1. SrSi2 (P4/nmm): r2SCAN theoretical density 3.346 g cm⁻³, ⟨dNN⟩ 2.748 angstrom, lattice parameter a 4.564 angstrom, cell length c 6.850 angstrom, mean distance d_avg of the 4 nearest atoms from the Si site 2.540 angstrom; vs measured: SrSi2 (phase not stated): density = 3.35 g/cm³ (cubic)